Computed values

* Tl2Pt2O7 (Fd-3m), (110) surface: r2SCAN surface energy 1.82 J/m²
* Cs<sub>2</sub>AgCd (Cmcm, orthorhombic): r2SCAN net moment 0.00 μB per atom
* BiNiTe (Pmn2<sub>1</sub>, orthorhombic): r2SCAN+rVV10 net moment 0.00 μB per atom
* GdV<sub>2</sub>O<sub>4</sub> (Fddd, orthorhombic): r2SCAN+U energy of formation -2.87 eV per atom
* (210)-oriented HfTaN surface (P4/nmm, tetragonal): PBEsol work function 3.52 eV
* (110)-oriented alpha-nickel molybdate surface: r2SCAN+U ionization potential 6.58 eV
* LiCd<sub>2</sub>InS<sub>4</sub> (Cm, monoclinic): full matrix elements in PBEsol, on HSE06's bands electron mobility from full matrix elements 220 cm²/(V s)
* K<sub>6</sub>Mn<sub>3</sub>Br<sub>14</sub> (P3, trigonal): HSE06 calculated least direct gap 0.86 eV, calculated band gap with spin-orbit coupling 0.82 eV
* Ga<sub>3</sub>Ge (Fm-3m, cubic): r2SCAN ratio of the second-greatest to the greatest of the three principal plasma energies 1, share of sunlight that a flat surface absorbs 8 %, transmittance of daylight through a film 200 nm thick 0.00 %, plasmonic quality −ε1/ε2 at 555 nm 3.65, reflectance at 555 nm 93 %, contrast of the reflectance between polarisations at 555 nm 0 points
* Ti<sub>5</sub>ON<sub>4</sub> (Immm, orthorhombic): r2SCAN spread of the superconducting gap over the Fermi surface in r2SCAN, with any correction for spin-orbit coupling 33 %, London penetration depth without defects in r2SCAN, with any correction for spin-orbit coupling 40 nm, coherence length without defects in r2SCAN, with any correction for spin-orbit coupling 14 nm, product of λ and the phonons' mean square energy in r2SCAN, with any correction for spin-orbit coupling 1374 meV², logarithmic mean energy of the phonons that couple in r2SCAN, with any correction for spin-orbit coupling 26.7 meV
* Pd<sub>7</sub>Cu (Fm-3m, cubic): r2SCAN (remark: the magnetic order is undecided) net moment 0.23 μB per atom
* Zr8C2N3 (C2/m): r2SCAN density 6.64 g/cm³, energy above competing phases 97 meV/atom, cohesive energy 6.99 eV/atom, states at Fermi level 0.48 per eV per atom
* SrGe4O9 (P321): HSE06, with r2SCAN's spin-orbit correction calculated band gap in the photodiode 5.22 eV
* Ag<sub>2</sub>MgSiO<sub>4</sub> (I-4, tetragonal): r2SCAN+rVV10 energy of formation -1.97 eV per atom
* Ti<sub>2</sub>TaC<sub>2</sub> (C2/c, monoclinic): the bands' velocities (r2SCAN, with PBEsol's spin-orbit correction) plasma energy in r2SCAN, with any correction for spin-orbit coupling 3.86 eV
* ferrous titanate (Cc, monoclinic): r2SCAN+U bulk modulus 178 GPa [experimental value: FeTiO3 (ilmenite, R-3): bulk modulus 170 GPa]